Calculations on an O vacancy with 2 N in place of 2 O beside it near the interface of amorphous SiO2 on amorphous InGaZnO4 (distance from interface 1 into the amorphous InGaZnO4: 0.8 Å) with r2SCAN (remark: one site in one model; a metastable level in HSE06; includes a wider rearrangement of the stack; the same calculation in HSE06 missed its lab check) yield a transition level above valence band of amorphous InGaZnO4 (+1/0) of 0.54 eV.

With harmonic transition-state theory on rev-vdW-DF2, we obtain for the reaction CHNH2* → NH2* + CH* on Si-terminated PtSi(011) (axes b < a < c) (remark: this method missed its lab check on barriers; the surface itself rearranges) a log10 of the backward rate constant in s⁻¹ (300 °C, per site at unit coverages) of 1.0.

Calculations on a free pair of neutral argon and lutetium atoms (lowest-lying electronic state obtained) with scalar-relativistic r2SCAN yield an energy of the next electron configuration found above the lowest (0.35 Å apart) of 0.03 eV, an energy of the next electron configuration found above the lowest (0.4 Å apart) of 0.97 eV, an energy of the next electron configuration found above the lowest (0.9 Å apart) of 0.06 eV, an energy of the next electron configuration found above the lowest (1 Å apart) of 0.42 eV, an energy of the next electron configuration found above the lowest (1.1 Å apart) of 0.59 eV and an energy of the next electron configuration found above the lowest (1.2 Å apart) of 0.46 eV.

With PBE0-D3(BJ)/SMD//B3LYP-D4 with no outer waters, we obtain for the aqueous conversion of [Hf(C2H4NO2)2(OH)2(H2O)] (pentagonal bipyramidal, singlet, ligand bound by 2 amine N and 2 carboxyl O) to [Hf(C2H4NO2)(C2H5NO2)(OH)3] (octahedral, singlet, ligand bound by 1 amine N and 2 carboxyl O, protonated at amine N) (balanced by liquid water; ligand, in any protonation state: glycinate) (remark: not checked against measurements) a standard Gibbs energy change at 25 °C of -6.2 kJ/mol.

Calculations on the reaction N-H* + Ti(NMe2)4 → N-Ti(NMe2)3* + HNMe2 (Ti(NMe2)4 = tetrakis(dimethylamido)titanium) on a-Si3N4 slab terminated by NH2 (4.3 nm⁻²) and NH (4.3 nm⁻²) (supercell area of 1.16 nm²) with ωB97M-V//r2SCAN+rVV10 (remark: not checked against measurements; its edge-sharing tetrahedra may be unusually reactive; one patch of a glass that a learned potential made; the slab has a lower form) yield a reaction energy (from the separated reactants to the adsorbed products) of -0.95 eV, a reaction energy (from the separated reactants to the separated products) of -0.77 eV and a desorption energy of the gaseous product of 0.18 eV.

With B3LYP-D4/C-PCM, we obtain for the second transition state in the aqueous oxidation of the Si-Si bond of SiHF-Si on an edge of a ten-atom cage cut from silicon and capped with H, as on a (100) face (a cluster model of silicon) by HO2⁻ (3 further explicit waters, etchant at 1 mol/L, multistep oxidation; at this point: Si-O forms, Si-Si breaks, O-O breaks and H transfer) a Si-Si distance (bond to the leaving group) of 2.522 Å and a magnitude of the imaginary frequency of 329 cm-1.

Calculations on the second intermediate in the aqueous cleavage of the Si-N bond of Si(NHSiH3)2F-NHSiH3 (a cluster model of silicon nitride) by water (helped by NH4⁺) (3 further explicit waters, etchant at 1 mol/L, associative path; at this point: adduct) with ωB97M-V/SMD//B3LYP-D4 yield a Si-N Wiberg bond order (bond to the leaving group) of 0.51, an intrinsic atomic orbital charge on the central Si of 1.79 e, an intrinsic atomic orbital charge on the leaving N of -0.93 e and a Si-O Wiberg bond order (new bond) of 0.44.

With RPBE on r2SCAN+rVV10 geometries, we obtain for single Co atom on a pristine 2D GaS sheet, one monolayer thick and freestanding (remark: not checked against measurements; a trap on the path costs more to leave) a barrier to pass through the sheet from where it lands of 0.48 eV.

With ωB97X-D3(BJ), we obtain for GaF3 + SiH2Cl2 → GaClF2 + SiH2ClF (gas-phase ligand exchange) a reaction entropy at 298 K and 1 bar of 13.8 J/(mol K) and a zero-point contribution to the reaction enthalpy of 1.0 kJ/mol.

With r2SCAN+rVV10//rev-vdW-DF2, we obtain for CH3CHNCH3 adsorbed on NiAl(110) exposing both Al and Ni atoms (remark: the same calculation in rev-vdW-DF2 missed its lab check on binding energies) a harmonic free energy of adsorption at 10 Pa (200 °C) of 0.13 eV, a harmonic free energy of adsorption at 10 Pa (300 °C) of 0.37 eV and a harmonic free energy of adsorption at 10 Pa (400 °C) of 0.61 eV.

Calculations on La2Hf2O7 in the amorphous state with r2SCAN+rVV10 (remark: a learned potential made the glass) yield a density of 7.73 g/cm³.

With PBE0-D3(BJ)//ωB97X-D3(BJ), we obtain for the dissociation of SnH2I into SnH2 and I in the gas phase (remark: not checked against measurements) a bond dissociation energy at 0 K of 1.86 eV.

Calculations on substitutional P at a lattice site 4.0 Å below the ferromagnetic Co(0001) surface with rev-vdW-DF2 yield a height of P above the clean surface's top atoms of -4.00 Å, a displacement of P from the lattice site of 0.03 Å, a distance from P to the nearest Co of 2.42 Å, a Bader charge of P of -0.46 e, a change in the slab's magnetic moment of -2.8 μB and a largest displacement of a host atom of 0.02 Å.

With rev-vdW-DF2, we obtain for AlH2Cp adsorbed on Al/Ir-terminated IrAl(110) (remark: a bond is so stretched that an adsorbate may be little more than its pieces) a Al-C bond length within the adsorbate of 2.18 Å and a Al-H bond length within the adsorbate of 1.59 Å.

With r2SCAN-D4//ωB97X-D3(BJ), we obtain for the gas-phase dissociative ionization e⁻ + RhMe(CO) → Rh(CO) + CH3⁺ + 2 e⁻ (remark: not checked against measurements) a thermochemical threshold energy at 0 K of 12.52 eV.

With ωB97M-V//PBE0-D3(BJ), we obtain for the gas-phase reaction GeMe3(hfac) → GeMe3 + hfac (hfac: hexafluoroacetylacetonato) (remark: not checked against measurements) a bond dissociation enthalpy at 298 K of 370.3 kJ/mol, a Gibbs energy of reaction at 298 K and 1 bar of 311 kJ/mol, a Gibbs energy of reaction at 500 K and 1 bar of 268 kJ/mol and a Gibbs energy of reaction at 700 K and 1 bar of 226 kJ/mol.

Calculations on Cu_i in corundum (Al2O3) (charge 0, spin 1/2, about C1 symmetry, nucleus: O with 4 Al at 1.89 to 2.03 Å and 1 Cu at 2.33 Å, 3.7 Å from the atom with the most spin) with PBEsol on HSE06 geometries (remark: this charge is never the stable one) yield an isotropic ¹⁷O hyperfine coupling a of -38.6 MHz, an axial ¹⁷O hyperfine coupling b (A∥ = a + 2b) of -1.82 MHz, a quadrupole coupling eQVzz/h of ¹⁷O of 1.88 MHz and a net spin on the atom (in its Voronoi cell) of 0.018 electrons.

Calculations on the gas-phase dissociative ionization e⁻ + InF3(OMe2) → InF3 + Me2O⁺ + 2 e⁻ with PBE0-D3(BJ)//ωB97X-D3(BJ) (remark: not checked against measurements) yield a thermochemical threshold energy at 0 K of 10.71 eV.

Calculations on the gas-phase dissociative electron attachment e⁻ + SnHBr3 → SnBr3⁻ + H with r2SCAN-D4//ωB97X-D3(BJ) (remark: not checked against measurements) yield a thermochemical threshold energy at 0 K of -1.25 eV.

Calculations on C on O's site next to interstitial Cu in alpha-quartz SiO2 (space group P3221) (charge 0, spin 1/2, about C1 symmetry, nucleus: O with 2 Si at 1.61 Å, 3.36 Å from the atom with the most spin) with r2SCAN on HSE06 geometries (remark: in a test radical the isotropic part was over 25% off the all-electron value) yield an isotropic ¹⁷O hyperfine coupling a of -4.74 MHz and an axial ¹⁷O hyperfine coupling b (A∥ = a + 2b) of -1.07 MHz.

Calculations on the In_Si-Fe_i associate in Si (charge +1, spin 2, about Cs symmetry, nucleus: Si with 4 Si at 2.35 to 2.40 Å and 1 Fe at 2.74 Å, 2.74 Å from the atom with the most spin, mean of 2 alike) with DD-PBE0 on HSE06 geometries (remark: the isotropic part lacks core polarization) yield an isotropic ²⁹Si hyperfine coupling a of -4.32 MHz and an axial ²⁹Si hyperfine coupling b (A∥ = a + 2b) of -1.13 MHz.

Calculations on the gas-phase reaction V(SH)4 → V(SH)3 + SH with CCSD(T)//PBE0-D3(BJ) (remark: not checked against measurements; a large T1 diagnostic) yield a bond dissociation enthalpy at 298 K of 267.1 kJ/mol.

Calculations on a self-supporting film (orientation (110), thickness 1.17 nm) of Ta (space group Im-3m, No. 229) (5 atomic layers thick, top surface covered by an ordered nitrogen overlayer at 6.5 atoms nm⁻²) with RPBE on rescaled r2SCAN geometries (remark: not checked against measurements) yield an adsorption energy per N atom (against ½ N2, negative if bound, without zero-point energy) of -1.84 eV.

Calculations on C4H5NO2(aq) (singlet, protonated at amide N; ligand, in any protonation state: succinimidate) with ωB97M-V/SMD//B3LYP-D4 with no outer waters yield an intrinsic atomic orbital charge on the most negative donor atom of -0.59 e and an intrinsic atomic orbital charge on the most positive H of 0.362 e.

Calculations on B_In in InP (neutral charge state) with r2SCAN + T-matrix and Boltzmann transport (remark: this method missed its lab check) yield a lattice thermal conductivity at 300 K (1e17 defects/cm³) of 64.0 W/(m K), a lattice thermal conductivity at 300 K (1e18 defects/cm³) of 62.5 W/(m K), a lattice thermal conductivity at 300 K (1e19 defects/cm³) of 51.8 W/(m K), a lattice thermal conductivity at 300 K (1e20 defects/cm³) of 26.0 W/(m K) and a lattice thermal conductivity at 300 K (1e21 defects/cm³) of 10.1 W/(m K).

Calculations on the band of the symmetric Ge-H stretch of GeH3 bonded to Si (one mode per cell) at the reacting site after the step GeH4(g) → GeH3* + H* (at the two atoms of one dimer (bare Si and bare Si)) on clean Si0.5Ge0.5(001)-2×1 (simulation cell of 2.5 nm²) with r2SCAN+rVV10 (remark: not checked against measurements; this method's intensities are noisy on Si and Ge, and weak ones by twofold or more; the product may have lower forms) yield an infrared intensity (per cell, field normal to the surface) of 15 km/mol.

With LAK on r2SCAN+rVV10 geometries, we obtain for hexagonal 2H-MoSe2 (P63/mmc) with Mo sites 3.12% occupied by Nb (5.0×10²⁰ dopants/cm³) (layered bulk, neutral dopants in a periodic supercell, undoped r2SCAN+rVV10 lattice parameters, without SOC) (remark: not checked against measurements) a band velocity relative to the undoped band's (corrected for the array's band folding, at the Fermi surface) of 0.96, a spectral weight kept by the unfolded band (at the Fermi surface) of 80 %, a share of the band on Nb (at the Fermi surface) of 5.6 % and a share of the band on the replaced atom before doping (at the Fermi surface) of 2.2 %.

With RPBE//r2SCAN+rVV10, we obtain for the removal of one surface atom as AlH3(g) on H/Al(110) with 4.4 H atoms nm⁻² adsorbed on the originally clean surface (cell area 0.90 nm²) (remark: not checked against measurements; a rebuilt layer, which a real surface needn't reach; an upper bound) a removal energy (at the easiest site found, with any ligands taken from the surface) of 1.10 eV.

Calculations on one Mo atom on free-standing pristine graphene, at 6% biaxial tension (as adsorbed, periodic sheet model with 72 atoms) with r2SCAN+rVV10 yield a work function (on the atom's side) of 4.10 eV.

With HSE06-D3(BJ)//r2SCAN+rVV10, we obtain for the reaction O-H* + Si2Cl6 → O-Si(SiCl3)Cl2* + HCl (first ligand exchange; SiCl3 = trichlorosilyl) on monoclinic HfO2(001) with a bridging hydroxyl coverage of 7.6 OH/nm² (surface supercell of 1.06 nm²) (remark: not checked against measurements; other bonds change too) a reaction energy (from the separated reactants to the separated products) of -1.95 eV, a reaction energy (from the separated reactants to the adsorbed products, before desorption) of -2.04 eV and a desorption energy of the gaseous product of 0.10 eV.

Calculations on Cu migration by the vacancy mechanism in TaSi2 (space group P6222) (on Si's site, paired with a vacancy of Si) with RPBE on r2SCAN geometries (remark: not checked against measurements; activation energies built on it missed their lab check) yield a migration barrier (in all three dimensions) of 0.96 eV and a top of the highest hop in which the guest moves (above the lowest guest-vacancy pair) of 0.96 eV.

Calculations on gaseous CuCp(py) (name: (cyclopentadienyl)(pyridine)copper) with B2GP-PLYP-D3(BJ)//ωB97X-D3(BJ) (remark: not checked against measurements) yield a vertical electron affinity of 0.03 eV, an adiabatic electron affinity of 0.46 eV and an anion vertical detachment energy of 0.62 eV.